Fr3MnH5 (space group I4/mcm) by r2SCAN+rVV10 => electron effective mass 3.80 electron masses
Mg2Pt3O8 (space group C2/m, no. 12) by DFT-r2SCAN => electron effective mass 1.30 electron masses
AgBeCl4 (space group I-4) by r2SCAN+rVV10 => electron effective mass 5.10 electron masses
SrZn2F6 (space group C2/m, no. 12) by DFT-r2SCAN => electron effective mass 0.56 electron masses
CuCr2O6 (space group P-1, no. 2) by r2SCAN+U => electron effective mass 3.40 electron masses
CsPuWO6 (space group Imma) by DFT-r2SCAN => electron effective mass 21.00 electron masses
guanine (C5H5N5O) by r2SCAN+rVV10 => electron effective mass 3.30 electron masses
CaMgSnCl6 (space group P-31c, no. 163) by r2SCAN+rVV10 => electron effective mass 1.20 electron masses
CoSI (space group C2/m, no. 12) by r2SCAN+rVV10 => electron effective mass 0.84 electron masses
HgCdCl2 (space group R-3m, no. 166) by r2SCAN+rVV10 => electron effective mass 0.41 electron masses
Tl2Ce2PaS6 (space group C2/m, no. 12) by r2SCAN+rVV10 => electron effective mass 5.20 electron masses
Rb2MnSnI6 (space group R-3, no. 148) by r2SCAN+U+rVV10 => electron effective mass 0.47 electron masses
Ca2ZrVO6 (space group P2_1/c, no. 14) by r2SCAN+U => electron effective mass 1.30 electron masses
K5Pb2F13 (space group C2/m, no. 12) by DFT-r2SCAN => electron effective mass 1.20 electron masses
Tl2PbO4 (space group Fd-3m, no. 227) by DFT-r2SCAN => electron effective mass 1.90 electron masses
KBe2P3O10 (space group C2/c, no. 15) by DFT-r2SCAN => electron effective mass 0.56 electron masses
K6Na3GaSb4 (space group P6_3/mmc, no. 194) by r2SCAN+rVV10 => electron effective mass 0.36 electron masses
Ga3O3(PO4) (space group R3m, no. 160) by DFT-r2SCAN => electron effective mass 0.36 electron masses
Li2SrHgF8 (space group P-1, no. 2) by DFT-r2SCAN => electron effective mass 17.00 electron masses
ZrS2 (space group R-3m) by r2SCAN+rVV10 => electron effective mass 0.53 electron masses
C2H4N2O4 (space group P-1) by r2SCAN+rVV10 => electron effective mass 14.00 electron masses
CaEu2V2O8 (space group R-3m, no. 166) by DFT-r2SCAN => electron effective mass 2.30 electron masses
Tl2InVBr6 (space group P-1) by r2SCAN+U+rVV10 => electron effective mass 3.60 electron masses
layered LiRhO2 (space group R-3m, no. 166) by DFT-r2SCAN => electron effective mass 1.20 electron masses
AgHg3Cl8 (space group P-1, no. 2) by r2SCAN+rVV10 => electron effective mass 19.00 electron masses
Rb3Be2PaO6 (space group P-3m1, no. 164) by DFT-r2SCAN => electron effective mass 1.50 electron masses
RbKNa2Br4 (space group P2/m, no. 10) by r2SCAN+rVV10 => electron effective mass 0.36 electron masses
HgGe(PO4)2 (space group C2/m) by DFT-r2SCAN => electron effective mass 0.53 electron masses
double perovskite Cs2NaLuCl6 by r2SCAN+rVV10 => electron effective mass 1.40 electron masses
PrBi2O4Br (space group P4/mmm, no. 123) by DFT-r2SCAN => electron effective mass 0.28 electron masses
Cs3Ta2AsS11 (space group P2_1/c, no. 14) by r2SCAN+rVV10 => electron effective mass 4.50 electron masses
Cs2Ca3Br8 (space group C2/m, no. 12) by r2SCAN+rVV10 => electron effective mass 0.44 electron masses